Within HSE06 hybrid DFT, Sr2ScSbO6 (#87) is found to have a calculated band gap of 5.65 eV.

Mg2STe (#160) (shear strain of +3% between the [1-100] and [0001] directions) was studied in HSE06 hybrid DFT, where its calculated band gap equals 2.32 eV.

magnesium cadmium sulfide (MgCd2S3) (#156) (biaxial ε∥ = -1%, (0001) plane) was studied in HSE06 hybrid DFT, where its calculated band gap equals 2.54 eV.

Within r²SCAN0, Sc2S2BrI (#25) is found to have a calculated band gap of 3.67 eV.

ScAlB2N4 (#6) was studied in DFT (PBEsol), where its calculated band gap equals 2.10 eV.

VRu (P4/mmm) was studied in WC+SOC, where its calculated band gap equals 0.00 eV. Experiment gives VRu (CsCl type, Pm-3m) a band gap of 0 eV (a metal, no gap).

Li2Nb2Se3Te (#156) was studied in HSE06 hybrid DFT, where its calculated band gap equals 0.94 eV.

IrRuGe (P-62m) was studied in PBEsol+SOC, where its calculated band gap equals 0.00 eV.